compound, case, method, remark, result
m-phase HfO2(001) on an amorphous SiO2 layer, Si atom (bonded to 3 O at 1.61 to 1.67 Å and 1 Si at 2.38 Å; 1.4 Å from the defect's centre; 0.9 Å into the amorphous SiO2 from the interface) at an O vacancy (charge 0; 1.9 Å into the amorphous SiO2 from the interface) in a stack, HSE06 ΔSCF, atoms' shifts narrowly missed their lab check; one small model of the interface; the frozen core made Si's shifts 12% too large in test molecules, "Si 2p BE shift (reference: mean peak position inside the amorphous SiO2, defect absent) -1.36 eV"
SiO2 on (001)-oriented Si, Si atom (bonded to 1 H at 1.51 Å and 3 Si at 2.32 to 2.35 Å; bonded to the added H; 2.2 Å into the Si from the interface) at In on Si's site with added H (charge 0; 3.2 Å into the Si from the interface) in a stack, HSE06 ΔSCF, atoms' shifts narrowly missed their lab check; one small model of the interface; the frozen core made Si's shifts 12% too large in test molecules, Si 2p binding energy shift with respect to the average in the interior of defect-free silicon 0.19 eV
model 3 of the polar SiO2/4H-SiC interfaces, "Si atom (bonded to 2 O at 1.66 Å, 1 C at 1.89 Å and 1 Si at 2.50 Å; 1.4 Å from the defect's centre; 1.2 Å into the amorphous SiO2 from the interface at the C face (000-1) of 4H-SiC) at an O vacancy (charge 0; 1.7 Å into the amorphous SiO2 from the interface at the C face (000-1) of 4H-SiC) in a stack", PBEsol ΔSCF on HSE06 geometries, atoms' shifts narrowly missed their lab check; one small model of the interface; the frozen core made Si's shifts 12% too large in test molecules; includes this model's interface dipole, Si 2p core-level shift (CLS) referenced to the average binding energy inside the 4H-SiC with the defect absent 1.21 eV; ΔE_init(Si 2p) relative to the mean binding energy inside defect-free 4H-SiC 0.84 eV; final-state term of ΔBE(Si 2p) vs. avg. BE inside defect-free 4H-SiC 0.37 eV
bilayer model 2 of a-SiO2 on top of a-InGaZnO4, Si atom (bonded to 3 O at 1.60 to 1.63 Å and 1 N at 1.74 Å; bonded to the added N; 3.3 Å into the amorphous SiO2 from the interface) at an O vacancy with added N (charge +1; 1.6 Å into the amorphous SiO2 from the interface) in a stack, PBEsol ΔSCF on HSE06 geometries, atoms' shifts narrowly missed their lab check; one small model of the interface; the frozen core made Si's shifts 12% too large in test molecules, "XPS binding-energy shift of Si 2p from the same atom's defect-free value 0.99 eV; Si 2p initial-state shift referenced to the same atom without the defect 1.18 eV; ΔE_B^final(Si 2p), screening term only, vs. the same atom without the defect -0.19 eV"
Si3N4 capped with SiO2, Si atom (bonded to 1 O at 1.65 Å and 3 N at 1.72 to 1.76 Å; 3.0 Å from the defect's centre; 1.8 Å into the amorphous Si3N4 from the interface) at an N dangling bond (backed by two Si) with Se in place of the N (charge 0; 4.2 Å into the amorphous Si3N4 from the interface) in a stack, HSE06 ΔSCF, atoms' shifts narrowly missed their lab check; one small model of the interface; the frozen core made Si's shifts 12% too large in test molecules, "Si 2p BE shift (reference: mean peak position inside the amorphous Si3N4, defect absent) 0.37 eV"